Calculated properties

gaseous InMe3(OMe2), name: (dimethyl ether)trimethylindium | binary-encounter-Bethe (BEB) theory on G0W0 levels//ωB97X-D3(BJ) (remark: not checked against measurements) | total electron-impact ionization cross section at 10 eV: 0.450 Å² | total electron-impact ionization cross section at 12 eV: 1.23 Å² | total electron-impact ionization cross section at 15 eV: 3.54 Å² | total electron-impact ionization cross section at 20 eV: 8.41 Å² | total electron-impact ionization cross section at 30 eV: 15.6 Å² | total electron-impact ionization cross section at 50 eV: 21.6 Å²
gaseous SbH2(OSiMe3), name: dihydrido(trimethylsiloxo)antimony | binary-encounter-Bethe (BEB) theory on Hartree-Fock orbitals with an ωB97M-V threshold (remark: not checked against measurements) | total electron-impact ionization cross section at 10 eV: 0.0970 Å² | total electron-impact ionization cross section at 12 eV: 0.673 Å² | total electron-impact ionization cross section at 15 eV: 2.31 Å² | total electron-impact ionization cross section at 20 eV: 6.59 Å² | total electron-impact ionization cross section at 30 eV: 12.5 Å² | total electron-impact ionization cross section at 50 eV: 17.1 Å²
gaseous InCl2, name: indium dichloride | binary-encounter-Bethe (BEB) theory on G0W0 levels//ωB97X-D3(BJ) (remark: not checked against measurements) | total electron-impact ionization cross section at 10 eV: 0.0701 Å² | total electron-impact ionization cross section at 12 eV: 0.363 Å² | total electron-impact ionization cross section at 15 eV: 2.14 Å² | total electron-impact ionization cross section at 20 eV: 4.87 Å² | total electron-impact ionization cross section at 30 eV: 8.16 Å² | total electron-impact ionization cross section at 50 eV: 10.8 Å²
gaseous AlH(NCO), name: hydrido(isocyanato)aluminium | binary-encounter-Bethe (BEB) theory on G0W0 levels//ωB97X-D3(BJ) (remark: not checked against measurements) | total electron-impact ionization cross section at 10 eV: 0.221 Å² | total electron-impact ionization cross section at 12 eV: 0.568 Å² | total electron-impact ionization cross section at 15 eV: 1.54 Å² | total electron-impact ionization cross section at 20 eV: 3.34 Å² | total electron-impact ionization cross section at 30 eV: 5.85 Å² | total electron-impact ionization cross section at 50 eV: 7.82 Å²
gaseous GeH3, name: germyl radical | binary-encounter-Bethe (BEB) theory on G0W0 levels//ωB97X-D3(BJ) (remark: not checked against measurements) | total electron-impact ionization cross section at 10 eV: 0.186 Å² | total electron-impact ionization cross section at 12 eV: 0.480 Å² | total electron-impact ionization cross section at 15 eV: 1.36 Å² | total electron-impact ionization cross section at 20 eV: 2.73 Å² | total electron-impact ionization cross section at 30 eV: 4.41 Å² | total electron-impact ionization cross section at 50 eV: 5.25 Å²
gaseous InCl2(NMe2), name: dichloro(dimethylamido)indium | binary-encounter-Bethe (BEB) theory on G0W0 levels//ωB97X-D3(BJ) (remark: not checked against measurements) | total electron-impact ionization cross section at 10 eV: 0.172 Å² | total electron-impact ionization cross section at 12 eV: 0.605 Å² | total electron-impact ionization cross section at 15 eV: 2.83 Å² | total electron-impact ionization cross section at 20 eV: 7.14 Å² | total electron-impact ionization cross section at 30 eV: 13.1 Å² | total electron-impact ionization cross section at 50 eV: 18.0 Å²